Simulation summary

Formula & Symmetry & System & Functional & Remark & Substitution energy E_sub [eV] \\
\hline
cinnabar-type HgSe & P3221 & Sn substituting for Se, 1 in 12 & rMS-RPBEl & doubtful: it includes the strain energy of another functional's geometry & 1.20 \\
fergusonite lutetium tantalate & C2/c, No. 15 & Al incorporated on the Ta sublattice (AlTa), 1 out of 4 & MACE-MPA-0 (machine-learned potential) & - & 5.35 \\
Cr3Si-type Mo3Sn & - & Pb incorporated on the Sn sublattice (PbSn), 1 out of 8 & r2SCAN & - & 1.44 \\
HfPtSi & Pnma & Ir substituting for Pt, 1 in 8 & PBEsol & - & 0.13 \\
trigonal Sr3Fe3Si2SbO14 & P321, No. 150 & Mn incorporated on the Fe sublattice (MnFe), 1 out of 6 & HSE06 & not the ground state & -0.01 \\
TaCoSi & Pnma & Ti substituting for Ta, 1 in 8 & PBEsol & - & -0.33 \\
monoclinic Ga7As2Sb5 & Cm, No. 8 & Ge incorporated on the Sb sublattice (GeSb) (site 5 of 5), 1 out of 15 & WC & doubtful: it includes the strain energy of another functional's geometry & 0.39 \\
alpha-As2Te3 & C2/m & Co substituting for Te (site 3 of 3), 1 in 18 & rVV10 & doubtful & 1.46 \\
PdAu & R-3m & Ag substituting for Au, 1 in 16 & PBEsol & doubtful & -0.06 \\
monoclinic Sc5Al3 & C2/m, No. 12 & Zn incorporated on the Al sublattice (ZnAl) (next to 12 Sc), 1 out of 12 & PBEsol & doubtful: it relaxed to a cell whose proportions differ from the given one's by over 8% & 0.58 \\
tetragonal ZrTa4C5 & I4/mmm, No. 139 & Ti incorporated on the Ta sublattice (TiTa) (site 2 of 2), 1 out of 20 & r2SCAN & - & -0.97 \\
orthorhombic Ti3AlC & Cmcm, No. 63 & Si incorporated on the C sublattice (SiC), 1 out of 6 & r2SCAN+D3(BJ)-ATM & - & 2.77 \\
RuN2 & Pnnm & Ni substituting for Ru, 1 in 8 & HSE06 & - & 0.13 \\
D03 Fe3Ga & - & Ni incorporated on the Fe sublattice (NiFe) (next to 8 Fe), 1 out of 24 & PET-OMat-S (machine-learned potential) & - & 0.20 \\
hexagonal ordered Sc1.5Al0.5N & P63/mmc, No. 194 & P incorporated on the N sublattice (PN), 1 out of 16 & PBEsol & - & 3.06 \\
C15 TiCr2 & - & Co incorporated on the Ti sublattice (CoTi), 1 out of 8 & PET-OMat-S (machine-learned potential) & - & 1.23 \\
rhombohedral Ga3Al3B2P8 & R3m, No. 160 & N incorporated on the P sublattice (NP) (site 1 of 8), 1 out of 24 & PET-OMat-S+D3(BJ) (machine-learned potential) & - & 0.29 \\
tetragonal Mo2Si & I4/mcm, No. 140 & Cr incorporated on the Mo sublattice (CrMo), 1 out of 16 & PET-OMat-S (machine-learned potential) & - & 0.42 \\
monoclinic Ge2SnF8 & C2/m, No. 12 & O incorporated on the F sublattice (OF) (site 3 of 3), 1 out of 24 & rVV10 & - & 2.38 \\
monoclinic Pd2Au7CuSn6 & Pm, No. 6 & Li incorporated on the Au sublattice (LiAu) (site 6 of 7), 1 out of 14 & PBEsol & - & -1.09 \\
trigonal Sc3ZnAl3Ge2 & P31m, No. 157 & Ga incorporated on the Ge sublattice (GaGe), 1 out of 6 & HSE06 & - & 0.25 \\
stibnite Sb2S3 & Pnma & In substituting for Sb (5-fold site), 1 in 16 & rev-vdW-DF2 & doubtful: it includes the strain energy of another functional's geometry & -0.16 \\
hexagonal TlBr2I & P63/mmc, No. 194 & Cl incorporated on the I sublattice (ClI), 1 out of 8 & HSE06 & doubtful: it includes the strain energy of another functional's geometry & 0.66 \\
Ti2NiB2 & P4/mbm & Pd substituting for Ni, 1 in 8 & optB88-vdW & doubtful: it includes the strain energy of another functional's geometry & 0.20 \\
SiC2N4 & Pn-3m & Li substituting for C, 1 in 16 & r2SCAN+rVV10 & - & 4.49 \\
rhombohedral KScS2 & R-3m, No. 166 & As incorporated on the S sublattice (AsS), 1 out of 14 & r2SCAN & - & 3.51 \\
tetragonal Ti3VFe4 & P4/mmm, No. 123 & Mo incorporated on the Fe sublattice (Mo_Fe) (8-fold site), 1 out of 16 & r2SCAN & doubtful & 0.58 \\
Co2B & I4/mcm & N substituting for B, 1 in 8 & SevenNet-l3i5 (machine-learned potential) & - & 1.40 \\
TaW3S8 & Imm2 & As substituting for S (site 4 of 4), 1 in 16 & rVV10 & - & 2.21 \\
chalcopyrite magnesium silicon arsenide & - & Cu incorporated on the Si sublattice (CuSi), 1 out of 10 & HSE06 & - & 2.99 \\
hexagonal HfCu2Al & P63/mmc, No. 194 & Ge incorporated on the Al sublattice (GeAl), 1 out of 8 & PET-MAD-S 1.6 (machine-learned potential) & - & 0.22 \\
hexagonal delafossite YCuO2 & - & H incorporated on the O sublattice (HO), 1 out of 16 & SevenNet-0 (machine-learned potential) & - & 4.01 \\